Computed values

We ran TASK on H_i near the pseudomorphic Si₀.₅Ge₀.₅/Si(001) interface (8.1 Å deep in Si₀.₅Ge₀.₅ (interface 1), coordination 1 Ge + 1 Si in charge state +1, 1 Si in charge state -1) (remark: one site in one model; one charge is only metastable; the same calculation in HSE06 missed its lab check) and found that its E_t − E_v (0/-1), Si₀.₅Ge₀.₅ is -0.16 eV.

When interstitial hydrogen near the interface of SiO₂ with Si₀.₅Ge₀.₅(001) pseudomorphically strained to Si (2.1 Å from interface 1 inside Si₀.₅Ge₀.₅, charge-dependent bonding: 2 Si at +1, 1 Si at -1) is calculated with HISS (remark: one site in one model; a metastable level in HSE06; includes a wider rearrangement of the stack; its depth differs with its charge; the same calculation in HSE06 missed its lab check), the E_t − E_v (0/-1), Si₀.₅Ge₀.₅ is 0.44 eV.